Calculated properties

TiSi2O6 (space group C222), at 12 GPa; DFT (PBE); lattice constant a: 5.026 Å; lattice constant b: 8.941 Å; lattice constant c: 5.812 Å; density: 2.543 g/cm³; mean distance to the nearest neighbour: 1.625 Å; shortest distance from O to its first shell of neighbours: 1.599 Å